First-principles data

crystal & system & theory & remark & segregation energy relative to a substitutional site in bulk Mo (negative = favorable segregation) [eV] \\
\hline
Y at the [1-10] Σ19 (116) symmetric tilt grain boundary in bcc Mo & substituting for Mo 2.1 Å from the boundary plane, one solute atom per 0.61 nm² & r2SCAN & this method missed its lab check & -2.23 \\